[r2SCAN on r2SCAN+rVV10 geometries] (0001) face of ruthenium with 25% of its hcp hollows filled by oxygen in a 2×2 superstructure, reacted AlH3(NMe3) (split into C3H11AlN (on O and Ru) and H (on Ru)), coverage 0.99 per nm² (remark: other products may be lower): Φ (with adsorbate) = 3.23 eV